Computed values

Nb₄InB₂P (P-6m2) / optB88-vdW / formation energy: -0.62 eV per atom
V₃RuN (Pm-3m) / LDA / formation energy: -0.72 eV per atom
HfZrTiSe6 (P3m1) / LDA (remark: doubtful: it includes the strain energy of another functional's geometry) / formation energy: -1.25 eV per atom
LiYI4 (C2/m) / GAM (remark: doubtful: it includes the strain energy of another functional's geometry) / formation energy: -1.27 eV per atom